Calculated properties

monoclinic TaSb2 (20-1) deposited on hexagonal AlN (11-20) was studied in r²SCAN+rVV10, where its shortest nearest-neighbor distance across the interface equals 2.19 angstrom and its dipole-induced potential shift at the interface equals 0.906 eV.

hexagonal CdSe (10-10) covered by bcc Cr (111) was studied in r²SCAN+rVV10 with HSE06 band edges (remark: this method failed a lab check: a barrier's change between two metals on one substrate), where its n-type barrier height equals 0.238 eV and its p-type barrier height equals 1.22 eV.

Within r²SCAN+rVV10, Al-terminated 211 MAX-type V2AlC (0001) covered by Al3Sc (111) is found to have a work of separation W_sep of 2.47 J/m^2, an interfacial work of adhesion (bounded above by 2γ of the metal) of 2.47 J/m^2, a Young's contact angle of 49.8 deg and an interfacial spacing d of 2.41 angstrom.

Within r²SCAN+rVV10, face-centered cubic Ag (100) deposited on trirutile MgSb2O6 (001), fit 2 is found to have a shortest nearest-neighbor distance across the interface of 2.32 angstrom and a dipole-induced potential shift at the interface of -1.62 eV.

Within r²SCAN+rVV10, rhombohedral AlF3 (01-12) deposited on SiO2 (100) (I-42d), fit 2 is found to have a shortest nearest-neighbor distance across the interface of 1.66 angstrom.

Within r²SCAN+rVV10, cubic KBr (100) deposited on orthorhombic antiperovskite Ba3GeO (010) is found to have a work of separation W_sep of 0.387 J/m^2, a shortest nearest-neighbor distance across the interface of 2.65 angstrom and a dipole-induced potential shift at the interface of 0.0137 eV.

Within HSE06 + SOC, the Al0.4375In0.5625As/Al0.5625In0.4375As interface, pseudomorphic on InP(001) is found to have a conduction-band offset (Al0.5625In0.4375As minus Al0.4375In0.5625As) of 0.169 eV, a valence-band offset (Al0.4375In0.5625As minus Al0.5625In0.4375As) of 0.0661 eV, a theoretical E_g(Al0.4375In0.5625As) of 1.29 eV and a theoretical E_g(Al0.5625In0.4375As) of 1.53 eV.

Within r²SCAN+rVV10, hexagonal WC (10-10) deposited on hexagonal InN (10-10) is found to have a shortest nearest-neighbor distance across the interface of 1.35 angstrom and a dipole-induced potential shift at the interface of 0.870 eV.

Within r²SCAN+rVV10 with HSE06 band edges, orthorhombic MgGeN2 (100) covered by hexagonal Ti (0001) (remark: this method failed a lab check: a barrier's change between two metals on one substrate) is found to have an n-type barrier height of 1.24 eV and a p-type barrier height of 2.93 eV.

Within r²SCAN+rVV10, scheelite-type LiYF4 (112) covered by RuAl (110) (remark: this method failed a lab check: a work of adhesion's change between two substrates) is found to have a work of separation W_sep of 0.510 J/m^2, an interfacial work of adhesion (bounded above by 2γ of the metal) of 0.506 J/m^2 and a Young's contact angle of 144 deg.

Within r²SCAN+rVV10, Fm-3m SrF2(110) on I-42d AgAlS2(103), fit 3 is found to have a work of separation W_sep of 0.451 J/m^2, a shortest nearest-neighbor distance across the interface of 1.72 angstrom and a dipole-induced potential shift at the interface of -1.17 eV.

Te2SeO7 (Pmn21) was studied in r²SCAN+rVV10, where its mean atomic volume equals 15.1 Å3/atom.

Within r²SCAN+rVV10 with HSE06 band edges, the cubic LiCl (100)/SiO2 (001) (P41212) heterojunction is found to have a valence-band offset (LiCl minus SiO2) of 0.700 eV and a conduction-band offset (LiCl minus SiO2) of 1.04 eV.

Fm-3m Ag(111) on C2/c BiVO4(110) was studied in r²SCAN+rVV10, where its shortest nearest-neighbor distance across the interface equals 2.40 angstrom and its dipole-induced potential shift at the interface equals 0.342 eV.

cubic FeCo (110) deposited on anti-ThCr2Si2-type Gd2BiO2 (101) was studied in r²SCAN+rVV10, where its work of separation W_sep equals 1.94 J/m^2, its shortest nearest-neighbor distance across the interface equals 2.02 angstrom and its contact potential difference Φ(FeCo) − Φ(Gd2BiO2) equals 1.41 eV.

Within r²SCAN+rVV10, cubic CaO (100) deposited on rhombohedral SrNiF6 (10-10) is found to have a work of separation W_sep of 0.783 J/m^2, a shortest nearest-neighbor distance across the interface of 2.38 angstrom and a dipole-induced potential shift at the interface of -3.14 eV.